Computed values

| Formula | Theory | log10(kf/s⁻¹) at 200 °C | log10(kf/s⁻¹) at 300 °C | log10(kf/s⁻¹) at 400 °C | log10 of the reverse rate coefficient in s⁻¹ per surface site at 300 °C, for unit coverages of the reacting species |
|---|---|---|---|---|---|
| CH2C(ads) → CH2(ads) + C(ads) on Ir(100) | harmonic transition-state theory on RPBE//rev-vdW-DF2 | -1.5 | 1.1 | 2.9 | -0.1 |